Calculated properties

| formula | symmetry | method | remark | result |
|---|---|---|---|---|
| PbPtF6 | R-3 | PBEsol | - | hole effective mass (harmonic mean over directions) 2.217 m_0; shear modulus (VRH average) 9.07 GPa; Young's modulus E in the Hill approximation 21.58 GPa; second-order elastic constant C11 19.75 GPa; second-order elastic constant C12 0.38 GPa |
| wolframite-type magnesium molybdate | - | SCAN+rVV10 | doubtful | hole effective mass (harmonic mean over directions) 2.851 m_0 |
| YAuSe2 | R-3m | LDA | - | hole effective mass (harmonic mean over directions) 0.368 m_0; second-order elastic constant C11 60.83 GPa; second-order elastic constant C12 35.22 GPa; second-order elastic constant C13 59.05 GPa; second-order elastic constant C33 201.4 GPa |
| MgCd2PbSSe3 | Pm | PBEsol | doubtful | hole effective mass (harmonic mean over directions) 0.508 m_0 |
| Zn2SeTe | I-42d | LDA+U | - | hole effective mass (harmonic mean over directions) 0.251 m_0 |
| SrLiP | P4/nmm | PBEsol | - | hole effective mass (harmonic mean over directions) 0.295 m_0; shear modulus (VRH average) 33.21 GPa; Young's modulus E in the Hill approximation 80.73 GPa; second-order elastic constant C11 101.6 GPa; second-order elastic constant C12 18.62 GPa |
| WHfK2O6 | Fm-3m | vdW-DF3-opt2 | doubtful | hole effective mass (harmonic mean over directions) 1.548 m_0 |
| InAlZn2Ag2Se6 | P1 | HSE06 | - | hole effective mass (harmonic mean over directions) 0.850 m_0; ΔH_mix relative to AgZnInSe3 (Cm) and AgZnAlSe3 (Cm) 1.432 meV/atom |
| ZnMgSi2O6 | I222 | LDA | - | hole effective mass (harmonic mean over directions) 2.721 m_0 |
| calcium metaplumbate (CaPbO3) | C2/m | r2SCAN | - | hole effective mass (harmonic mean over directions) 2.211 m_0 |
| Mg3GeTe4 | I-42m | TM | - | hole effective mass (harmonic mean over directions) 0.643 m_0 |
| Li2RbCsBrCl3 | Cm | rSCAN | doubtful | hole effective mass (harmonic mean over directions) 2.120 m_0 |